TeZn in F-43m, interstitial potassium atom by DD-RSH-CAM (remark: this charge state isn't settled) -> nearest-neighbour distance dNN of K (neighbour: Te), charge -1 3.01 Å